Computed values

r2SCAN run on Cu3Si (Pmmn, orthorhombic) finished: nearest-neighbour Cu–Si distance = 2.50 Å, smallest copper–copper separation d_min = 2.51 Å